Calculated properties

Pb4SSe3 (Pmmm), neutral S-on-Se antisite (site 1 of 2), 32-atom cell, from the pure elements by r²SCAN (remark: doubtful: it includes the strain energy of another functional's geometry) => defect formation energy -0.05 eV
LuAsO4 (I41/amd), neutral Lu vacancy, 48-atom cell, from the pure elements by r²SCAN => defect formation energy 17.38 eV
TiSiGe (P2/c), neutral Ti-on-Si antisite, 24-atom cell, from the pure elements by PBEsol => defect formation energy 0.85 eV
Al4TeSeS2, neutral Te vacancy in a sheet, 32-atom cell, from the pure elements by r²SCAN => defect formation energy 2.28 eV
rhombohedral ordered Ga0.5Al1.5NAs (#160), neutral antisite Ga on the As sublattice (next to 4 Al), 32-atom simulation cell, with respect to the elemental phases by MACE-MPA-0 (machine-learned potential) => defect formation energy 1.23 eV
tetragonal PbS2 (#140), neutral S vacancy, 24-atom supercell, S-rich conditions by PET-OMAD-S (machine-learned potential) => defect formation energy 0.59 eV
In2AlGaO6 (R3), neutral In-on-Ga antisite, 40-atom cell, from the pure elements by PBEsol+D3 (remark: doubtful: it includes the strain energy of another functional's geometry) => defect formation energy 0.54 eV
monoclinic CuAl6 (#12), neutral Al vacancy (next to 10 Al and 2 Cu), 28-atom supercell, Cu-rich conditions by PBE => defect formation energy 0.59 eV
orthorhombic ordered In0.75Al0.25P0.75Sb0.25 (#38), neutral antisite Al on the Sb sublattice, 32-atom simulation cell, with respect to the elemental phases by PET-OMat-S+D3(BJ) (machine-learned potential) => defect formation energy 2.21 eV
triclinic In4Ga2P3As3 (#1), neutral In vacancy (site 4 of 4), 24-atom simulation cell, with respect to the elemental phases by r²SCAN (remark: doubtful: it includes the strain energy of another functional's geometry) => defect formation energy 4.20 eV
trigonal Ga3Al3As5Sb (#156), neutral antisite Ga on the Al sublattice (site 1 of 3), 36-atom simulation cell, with respect to the elemental phases by PBE (remark: doubtful) => defect formation energy 0.28 eV
trigonal Ta2CN (#156), neutral N vacancy, 36-atom simulation cell, with respect to the elemental phases by PET-OMat-S (machine-learned potential) => defect formation energy 1.89 eV
tetragonal B2PAs (#115), neutral B vacancy, 32-atom simulation cell, with respect to the elemental phases by SevenNet-l3i5 (machine-learned potential) => defect formation energy 1.54 eV
hexagonal CrFeB4 (#187), neutral antisite Cr on the Fe sublattice, 24-atom simulation cell, with respect to the elemental phases by MACE-MPA-0 (machine-learned potential) => defect formation energy -0.32 eV
hexagonal MoN (#194), neutral interstitial B, 32-atom supercell, N-rich conditions by PW91 (remark: doubtful: it includes the strain energy of another functional's geometry) => defect formation energy 4.28 eV
monoclinic Co2Ni3Si10 (#12), neutral Co vacancy, 45-atom simulation cell, with respect to the elemental phases by PET-OMat-S (machine-learned potential) => defect formation energy 2.77 eV
marcasite-type RuAs2, neutral interstitial N, 24-atom supercell, Ru-rich conditions by rSCAN (remark: doubtful: it includes the strain energy of another functional's geometry) => defect formation energy 3.08 eV
orthorhombic Ta2NbC3 (#71), neutral Ta vacancy, 30-atom simulation cell, with respect to the elemental phases by PBE => defect formation energy 3.86 eV
Zr2PdNiSn2 (R3m), neutral H interstitial, 24-atom cell, from the pure elements by MACE-MPA-0 (machine-learned potential) => defect formation energy 0.33 eV
rhombohedral HfTaSi2 (#166), neutral Ta vacancy, 28-atom simulation cell, with respect to the elemental phases by PBEsol => defect formation energy 1.98 eV
monoclinic Mg17Tl6Al6 (#5), neutral Mg vacancy (site 7 of 9), 29-atom simulation cell, with respect to the elemental phases by vdW-DF (remark: doubtful: it includes the strain energy of another functional's geometry) => defect formation energy -0.61 eV
orthorhombic HfTiN (#31), neutral antisite Ti on the Hf sublattice, 24-atom simulation cell, with respect to the elemental phases by PBE => defect formation energy -0.07 eV
MnS (R-3m), neutral Mn vacancy, 28-atom cell, S-rich by PBEsol => defect formation energy -0.39 eV
monoclinic GaAl6P7 (#8), neutral P vacancy (site 1 of 7), 42-atom simulation cell, with respect to the elemental phases by LDA (remark: doubtful: it includes the strain energy of another functional's geometry) => defect formation energy 4.38 eV